First-principles data

1. atomic O/Ir(111), clean surface, adsorbate surface density 0.98 × 10¹⁸ m⁻²: rev-vdW-DF2 closest bonding distance of adsorbate O to surface Ir 2.05 Å